First-principles data

Compound & Symmetry & System & Functional & Remark & Result \\
\hline
GeAsSe & Pnna & interstitial nitrogen ($\mathrm{N_{i}}$) & DD-RSH-CAM & a lower state may be missing; this method missed its lab check & (1+/0) level relative to the valence band maximum 0.74 eV; (1+/0) level's depth below the conduction band minimum 1.74 eV; (0/1−) level relative to the valence band maximum 1.66 eV; (0/1−) level's depth below the conduction band minimum 0.82 eV \\
rearranged configuration of clean monoclinic HfO$_2$(001) after Br-for-O substitution (0.9 O nm⁻², 2 Br per O) & - & lateral cell area of 1.05 nm² & r2SCAN+rVV10 & - & mean QTAIM (Bader) atomic charge of added Br bonded to 2 Hf -0.67 e; mean length of the Br-Hf bonds formed by added Br with Hf coordination number 2 2.756 Å \\
gaseous triazole & - & name: 1,2,4-triazole & binary-encounter-Bethe (BEB) theory on Hartree-Fock orbitals with an ωB97M-V threshold & not checked against measurements & E(σ$_{max}$) for electron-impact ionization 85 eV \\
graphite(0001) & - & one impact of a neutral 48 eV Ar atom, incident along the normal, on a line that passes 0.70 Å from C at the top and 0.72 Å from C at the top, slab at 0 K, depths below the host's highest atom, negative above it & r2SCAN molecular dynamics & one trajectory, not a mean & kinetic energy of the target slab 34.9 fs into the simulation 16.64 eV; kinetic energy of the target slab 70.6 fs into the simulation 13.13 eV; kinetic energy of the target slab 102.9 fs into the simulation 9.25 eV; kinetic energy of the target slab 113.1 fs into the simulation 11.80 eV; kinetic energy of the target slab 122.9 fs into the simulation 17.96 eV; kinetic energy of the target slab 141.9 fs into the simulation 18.74 eV \\
gas-phase reaction SiH2Me2 + NH3 → SiHMe2(NH2) + H2 & - & - & ωB97M(2)//PBE0-D3(BJ) & not checked against measurements; the barrier from the reactants' complex may be much higher & single-step enthalpy of the transition state relative to separated reactants at 298 K 173.4 kJ mol⁻¹ \\
amorphous mixed oxide of indium, gallium and zinc in the atomic proportions 4:2:3 & - & O atom (bonded to 1 Ga and 2 Zn; 2.40 Å from the defect) at interstitial H (charge -1; as a hydroxyl; nearest metals Zn at 2.4 Å, Zn at 2.4 Å, Ga at 2.5 Å, Zn at 2.6 Å and Ga at 2.8 Å) & LAK on r2SCAN geometries & such values missed their lab check; a learned potential made the glass; it may ionize in a larger cell; metals trap two of the electrons, and in HSE06 such forms are almost never as stable as charge +1 & C_Q(¹⁷O) 5.51 MHz \\
amorphous organosilicate dielectric (SiCOH) containing one -CH3 group per silicon atom (simulated as Si$_{22}$C$_{22}$O$_{33}$H$_{66}$) & - & one Ar atom, closest guest–host pair Ar···H at 2.67 Å, in one cell's bottleneck centred 1.81 Å from the nearest atom of the glass without the guest & r2SCAN+rVV10 & the glass is a bond-switching model; the top is approximate, as no saddle converged & site-to-site jump distance across the barrier 2.1 Å; maximum displacement of any glass atom between the initial and final states of the hop 1.6 Å; energy barrier for that single jump from its higher-energy side at coarser settings 0.00 eV; diffusion barrier of that individual hop from its more stable site, with coarser settings 0.10 eV \\
amorphous Ga$_2$O$_3$ & - & Ga atom (bonded to 5 O at 1.81 to 2.09 Å), defect-free, melt-quenched sample 3 & HSE06 on r2SCAN geometries & such values missed their lab check; a learned potential made the glass & ⁷¹Ga quadrupole coupling constant (C_Q) -24.2 MHz \\